Calculated properties

Compound	Symmetry	System	Theory	Remark	Result
MnFeNi2	No. 123	Cu replacing Ni, 12.5% Cu doping	DFT-PBE	doubtful	average DOS within approximately ±0.4 eV of the Fermi level 0.888 states/eV per atom; spin polarisation in the vicinity of the Fermi level -36.04 %; net μ_spin per cell 29.55 μB
Sn2GeSiC2N8	No. 6	-	PET-OMat-S+D3(BJ) (machine-learned potential)	-	volume 11.2 Å³ per atom
Ti2CN (11-20)	No. 166	d_slab = 4.5 Å	WC	-	WF 3.60 eV
W3MoS8	P-6m2	neutral S vacancy (site 1 of 4), 48-atom cell, from the pure elements	DFT-PBE	doubtful: it includes the strain energy of another functional's geometry	formation enthalpy 2.96 eV